First-principles data

crystal, space group, system, functional, remark, result
barium aluminate, "C2, no. 5", -2.4% [001] uniaxial strain, GGA-PBEsol, doubtful, min. Ba–1NN distance 2.658 Å
Ba2Cu3AgO4, C2/m, -, HSE, -, min. Ba–1NN distance 2.571 Å; first-shell Ba bond distance (max.) 3.053 Å
BaAg₂TiF₈, "P2/m, no. 10", biaxially strained by +0.75% in the (100) plane, r²SCAN, doubtful: two programs disagree under PBEsol, min. Ba–1NN distance 2.607 Å; first-shell Ba bond distance (max.) 2.757 Å
rhombohedral Ba₂BiSbO₆, -, -, r²SCAN, doubtful: two programs disagree under PBEsol, min. Ba–1NN distance 2.768 Å; first-shell Ba bond distance (max.) 2.768 Å
BaHBrCl, Pm, -, r²SCAN, -, min. Ba–1NN distance 3.248 Å; first-shell Ba bond distance (max.) 4.057 Å
Ruddlesden-Popper Ba₂ZrO₄, "I4/mmm, no. 139", +2% [100] uniaxial strain, r²SCAN, doubtful: two programs disagree under PBEsol, min. Ba–1NN distance 2.617 Å
rhombohedral barium bismuthate, "R3̄, no. 148", biaxially strained by +2.25% in the (112̄0) plane, r²SCAN, doubtful: two programs disagree under PBEsol, min. Ba–1NN distance 2.752 Å; first-shell Ba bond distance (max.) 2.838 Å
Ba₄SrAu₂S₇O, "Cm, no. 8", -, HSE, -, min. Ba–1NN distance 2.551 Å; first-shell Ba bond distance (max.) 3.650 Å
Ba2CdB2O6, C2/m, -, r²SCAN, -, min. Ba–1NN distance 2.759 Å; first-shell Ba bond distance (max.) 2.919 Å
Cs2BaCd2Se4, C2/m, -, r²SCAN, -, min. Ba–1NN distance 3.243 Å; first-shell Ba bond distance (max.) 3.830 Å